We ran DFT (LDA) on B5N4P in I-4 and found that its calculated Eg (direct) is 3.642 eV. We ran DFT-HSE06 on Rb2Ag2ThS4 in C2/m and found that its calculated Eg (direct) is 2.408 eV. We ran DFT-HSE06 on CaPb2MoO6 in C2/m and found that its calculated Eg (direct) is 2.854 eV. When In2Al3GaAs4P2 in Cm (external pressure of 4 GPa) is calculated with r2SCAN+D3(BJ), the calculated Eg (direct) is 1.215 eV. When KRhTe2 in P-3m1 is calculated with DFT-r2SCAN, the calculated Eg (direct) is 1.103 eV. When beta-krypton difluoride in P42/mnm is calculated with DFT-HSE06, the calculated Eg (direct) is 5.042 eV. When Al2PSb in P3m1 (+3% biaxial strain in the (0001) plane) is calculated with SCAN0, the calculated Eg (direct) is 1.604 eV, the strain energy is 21.07 meV atom⁻¹ and the mean in-plane stress σ∥ (positive = tensile) is 4.453 GPa. We ran r2SCAN0 on Ba2Mg2As2O in I4/mmm and found that its calculated Eg (direct) is 1.919 eV. We ran DFT-r2SCAN on Ca2Si in Fm-3m (+1.5% uniaxial strain along [001]) and found that its calculated Eg (direct) is 0.728 eV. Experiment gives unstrained Ca2Si (Pnma) a band gap of 0.9 eV (298 K, from conductivity slope or optical absorption edge, not stated which). When YAlWO6 in P312 is calculated with mBEEF, the calculated Eg (direct) is 3.651 eV. When zinc sulfide in P3m1 (biaxially strained by +1.6% in the (0001) plane) is calculated with DFT-r2SCAN, the calculated Eg (direct) is 2.598 eV. As measured, unstrained ZnS (zincblende, F-43m) has a band gap of 3.66 eV (300 K). When GaSc4InN6 in P3m1 is calculated with DFT-PBEsol, the calculated Eg (direct) is 0.982 eV.